When monoclinic Ga6 Ta1 V5 (P2/m, monoclinic) is calculated with r²SCAN, the electron occupation of the 5d subshell per tantalum atom is 4.2, the band center ε_5d − EF of occupied Ta states is -2.81 eV, the electron occupation of the 3d subshell per vanadium atom is 3.9, the band center ε_3d − EF of occupied V states is -2.05 eV, the electron occupation of the 4s subshell per gallium atom is 1.0 and the band center ε_4s − EF of occupied Ga states is -7.68 eV.

We ran r²SCAN on monoclinic Ir1 La3 Rh2 (C2/m, monoclinic) and found that its electron occupation of the 5d subshell per iridium atom is 8.1 and its band center ε_5d − EF of occupied Ir states is -2.38 eV.

When tetragonal As1 Ca4 P2 (I-42d, tetragonal) is calculated with r²SCAN, the electron occupation of the 4s subshell per arsenic atom is 1.8, the band center ε_4s − EF of occupied As states is -9.40 eV, the electron occupation of the 4p subshell per arsenic atom is 4.8, the band center ε_4p − EF of occupied As states is -1.17 eV, the electron occupation of the 3p subshell per phosphorus atom is 4.8 and the band center ε_3p − EF of occupied P states is -1.16 eV.

We ran r²SCAN on Ti3NbZn4 (Pmmm) and found that its electron occupation of the 3d subshell per titanium atom is 3.2, its band center ε_3d − EF of occupied Ti states is -1.55 eV, its electron occupation of the 4d subshell per niobium atom is 4.9, its band center ε_4d − EF of occupied Nb states is -2.07 eV, its electron occupation of the 3d subshell per zinc atom is 9.9 and its band center ε_3d − EF of occupied Zn states is -7.48 eV.